Q: What does DFT-LDA give for a sheet of ScAlCl6 (R3) (2 layers)?
A: The electron affinity is 4.5 eV.

Task: estimate the r2SCAN+D3(BJ) result for an ordered Mg0.5Hg0.5Te(110) slab (I-42d) (13.7 Å thick layer).
Answer: electron affinity 3.9 eV

Q: What does HSE06 hybrid DFT give for a neutral vacancy on the Ca sublattice in a sheet of PbCa2Br6 (cell size N_atoms = 27)?
A: The electron affinity is 6.5 eV.

Q: What does r2SCAN meta-GGA give for the (11-20) surface of Y2ScN3 (P-3m1) (10.0 Å film)?
A: The electron affinity is 2.1 eV.

Q: What does DFT (PBEsol) give for a Ga4HgAs4S(11-20) slab (R3m) (8.0 Å thick layer)?
A: The electron affinity is 4.0 eV.

Task: estimate the DFT (PBEsol) result for the (100) surface of YAuO (P4/nmm) (7.6 Å film).
Answer: electron affinity 3.3 eV

Task: estimate the DFT (PBEsol) result for a ScKO2(11-20) slab (P63/mmc) (8.0 Å thick layer).
Answer: electron affinity 0.9 eV

Q: What does SCAN+rVV10 give for an ordered CdS0.4Se0.6(100) slab (I-4m2) (6.3 Å thick layer)?
A: The electron affinity is 4.1 eV.

Task: estimate the r2SCAN meta-GGA result for a rhombohedral lanthanum cobalt manganese oxide(11-20) slab (10.9 Å thick layer).
Answer: electron affinity 4.4 eV

Q: What does r2SCAN meta-GGA give for a PtKO6I(11-20) slab (P312) (5.2 Å thick layer)?
A: The electron affinity is 4.8 eV.

Q: What does HSE06 hybrid DFT give for a PtNaCsAs2(100) slab (Cmcm) (13.6 Å thick layer)?
A: The electron affinity is 2.0 eV.

Q: What does HSE06 hybrid DFT give for a BiIn2O5(110) slab (C2/c) (10.0 Å thick layer) (remark: doubtful: the cells may differ in a second way, such as a distortion that only some of them made, so their differences needn't come from the stated change)?
A: The electron affinity is 5.2 eV.

Q: What does HSE06 hybrid DFT give for As incorporated on the Se sublattice in a sheet of Bi2S2Se (site fraction 1/7)?
A: The electron affinity is 6.3 eV.

Task: estimate the BLYP result for a (101)-oriented surface of cadmium(II) telluride (CdTe) (P42/mnm) (11.9 Å thick layer).
Answer: electron affinity 3.8 eV
As measured, CdTe (zinc blende, F-43m) has an electron affinity of 4.28 eV (300 K).

Task: estimate the HSE06 hybrid DFT result for the (001) surface of BeTlCl3 (C2/m) (10.5 Å film).
Answer: electron affinity 2.4 eV

Task: estimate the DFT-LDA result for a SnPbSe2(001) slab (P4/nmm) (12.1 Å thick layer).
Answer: electron affinity 3.8 eV